The initial uptake of MoCl5 after the inhibitor 3-hexyne (100 Pa; a layer with a one-molecule gap in each cell wherever it stays) on clean Mo(110) versus NH2-terminated AlN(0001) with one quarter of the top Al atoms carrying NH3 instead (p_precursor = 10 Pa) was studied in transition-state theory on optB88-vdW//r2SCAN+rVV10 (no better than guessing on published processes) (remark: r2SCAN+rVV10 missed its lab check on sticking probabilities; first steps on ideal surfaces, not a film's selectivity; this approach missed its lab check on selectivity; uptake on AlN may be too low; uptake on Mo(110) may be too high), where its log10 of the uptake rate on Mo(110) over that on AlN (250 °C) equals 2.9, its log10 of the uptake rate on Mo(110) over that on AlN (400 °C) equals 3.4 and its log10 of the uptake rate on Mo(110) over that on AlN (550 °C) equals 3.6.